Simulation summary

| crystal | system | theory | remark | reaction energy Er for occupying the vacant O site from ½N2 (charge state going from 0 to -1, electron chemical potential at the CBM, negative if downhill) [eV] | reaction energy Er for occupying the vacant O site from ½N2 (charge state going from +2 to -1, electron chemical potential at the CBM, negative if downhill) [eV] |
|---|---|---|---|---|---|
| O-site N dopant in low-density a-InGaZnO4 (5.53 g/cc) | first shell of the O site before the defect is introduced: Ga at 1.87 Å, In at 2.11, 2.24 and 2.42 Å | DD-PBE0 | a learned potential made the glass; not checked against measurements, and a related check on crystals missed; one site in one model | -0.17 | -1.25 |